Computed values

With r²SCAN, we obtain for Ni on Ga's site at the threading screw (c-type) dislocation in GaN (gallium nitride) in P63mc (screw dislocation, b = [0001], line parallel to b, lowest-energy core configuration found, 1 defect per 10.4 Å of dislocation length) a Ni nearest-neighbour distance at the dislocation core (q = 0) of 1.86 Å, a q_Löwdin(Ni) at the dislocation core, defect charge q = 0 of 0.88 e, a Hirshfeld moment on the Ni atom at the dislocation core (q = 0) of 0.67 μB, a lowest-energy site to core center distance (q = 0) of 1.1 Å and an excess Voronoi volume of its most stable site in the clean dislocation core, for charge state 0 of 9.0 %.

With r²SCAN, we obtain for an extra Ni atom in hydrogenated amorphous silicon carbonitride (SiCN:H) with 39% H (charge 0, mean over cells' lowest sites) (remark: this method missed its lab check; the glass is a bond-switching model) a NN distance around Ni of 1.68 Å.